{"formula": "cubic BN", "sg": "Fm3̄m, no. 225", "xc": "rVV10", "theoretical density [g/cm³]": 3.753, "mean nearest-neighbor separation [angstrom]": 1.764, "lattice parameter along the a axis [angstrom]": 3.528, "d_min(B–any atom) [angstrom]": 1.764, "measured": "BN (phase not stated): density = 2.2 g/cm³ (vapour-deposited, anisotropic)"}
{"formula": "AuNiSn2", "sg": "P-6m2", "xc": "DFT-PBE", "theoretical density [g/cm³]": 10.04, "mean nearest-neighbor separation [angstrom]": 2.642, "lattice parameter along the a axis [angstrom]": 4.158, "lattice constant c [angstrom]": 10.89, "avg. NN distance at the Ni site (8 neighbors) [angstrom]": 2.648}
{"formula": "monoclinic CdGeSi₂O₇", "sg": "C2, no. 5", "xc": "DFT-PBEsol", "theoretical density [g/cm³]": 4.881, "mean nearest-neighbor separation [angstrom]": 1.706, "lattice parameter along the a axis [angstrom]": 6.632, "unit cell dimension b [angstrom]": 8.137, "lattice constant c [angstrom]": 4.549, "angle between the a and c axes of the conventional cell [degrees]": 101.8}
{"formula": "trigonal ordered PtS₀.₅SeTe₀.₅", "sg": "P3m1, no. 156", "xc": "PBE+D3(BJ)", "theoretical density [g/cm³]": 9.564, "mean nearest-neighbor separation [angstrom]": 2.563, "lattice parameter along the a axis [angstrom]": 3.590, "lattice constant c [angstrom]": 11.01, "avg. NN distance at the Pt site (6 neighbors) [angstrom]": 2.577}
{"formula": "tetragonal Lu₂YAlO₆", "sg": "I4/m, no. 87", "xc": "DFT-PBEsol", "theoretical density [g/cm³]": 7.911, "mean nearest-neighbor separation [angstrom]": 1.983, "lattice parameter along the a axis [angstrom]": 5.517, "lattice constant c [angstrom]": 7.750, "avg. NN distance at the Y site (6 neighbors) [angstrom]": 2.159}
{"formula": "epsilon-FeSi", "xc": "DFT (r2SCAN)", "theoretical density [g/cm³]": 6.524, "mean nearest-neighbor separation [angstrom]": 2.257, "lattice parameter along the a axis [angstrom]": 4.405, "avg. NN distance at the Fe site (13 neighbors) [angstrom]": 2.519, "measured": "density = 6.1 g/cm³, a = 4.48 Å (fersilicite)"}
{"formula": "tetragonal Hf₃SnO₈", "sg": "P4/mmm, no. 123", "xc": "DFT-PBE", "theoretical density [g/cm³]": 9.731, "mean nearest-neighbor separation [angstrom]": 2.211, "lattice parameter along the a axis [angstrom]": 3.614, "lattice constant c [angstrom]": 10.22, "avg. NN distance at the Sn site (8 neighbors) [angstrom]": 2.220}
{"formula": "tetragonal AgCuAu", "sg": "I4mm, no. 107", "case": "at a pressure of 16 GPa", "xc": "DFT (r2SCAN)", "theoretical density [g/cm³]": 14.44, "mean nearest-neighbor separation [angstrom]": 2.601}